{"compound": "CCHCHCC(C)O/Ir(111)", "method": "optB88-vdW//rev-vdW-DF2", "remark": "the same calculation in rev-vdW-DF2 missed its lab check", "E_f [CH4(g)/H2O(g)/H2(g) reference] [eV]": 7.08}
{"compound": "monoclinic P21/c Hf0.5Zr0.5O2 with 18.8% cation-site Al doping and 4.69% of O sites vacant for charge compensation", "system": "fully relaxed, single Hf13Zr13Al6O61 SQS", "method": "DFT-LDA", "remark": "not checked against measurements", "mean electronic dielectric constant": 4.81}
{"compound": "the 180° domain wall on (100) in polar orthorhombic (Pca21) Hf0.5Zr0.5O2", "system": "with the tetragonal pattern kept and the polar layers in register, cations ordered in planes that alternate along c, at +1% biaxial strain across the polar axis", "method": "HSE06 on r2SCAN+rVV10 geometries", "remark": "not checked against measurements; the cell's two walls differ", "σDW [mJ/m²]": 171.7, "barrier for the whole wall to move one step, with oxygen staying in its cation tetrahedron [mJ/m²]": 109.1}
{"compound": "HCl* dissociation into Cl* and H* on O-covered Mo(110) (10.7 O atoms nm⁻²)", "system": "simulation cell of 1.12 nm² in the surface plane", "method": "harmonic transition-state theory on r2SCAN+rVV10//rev-vdW-DF2", "remark": "the same calculation in rev-vdW-DF2 missed its lab check on clean surfaces' barriers; the layer has a lower arrangement that the search missed; any barrier to entering the layer is left out; the saddle is mainly another motion than the bond's breaking", "decadic logarithm of the reactive sticking coefficient at 300 °C in the absence of blocking by the layer": -0.2}
{"compound": "HfBr4(ads) on clean W(110)", "system": "0.88 intact molecules per nm²", "method": "rev-vdW-DF2", "remark": "at best metastable, as a reacted form is lower in r2SCAN+rVV10", "shortest bond from adsorbate Hf to surface W [Å]": 2.55}
{"compound": "dissociative electron capture by gaseous NbF3Cl2 to give NbF2Cl2 + F⁻", "method": "PBE0-D3(BJ)//ωB97X-D3(BJ)", "remark": "not checked against measurements", "thermochemical threshold at 0 K [eV]": 1.52}
{"compound": "gaseous Mo(iPrCp)H2⁺", "system": "triplet, rearranged, cation of: dihydrido(isopropylcyclopentadienyl)molybdenum", "method": "ωB97X-D3(BJ)", "E_ZPE [eV]": 5.028}
{"compound": "amorphous In-Ga-Zn oxide (In:Ga:Zn = 10:1:1)", "system": "In atom (bonded to 5 O at 2.10 to 2.26 Å), defect-free, quenched sample 3", "method": "HSE06 on r2SCAN geometries", "remark": "such values missed their lab check, which had only other elements; a learned potential made the glass", "¹¹⁵In NMR quadrupolar coupling parameter C_Q [MHz]": -100}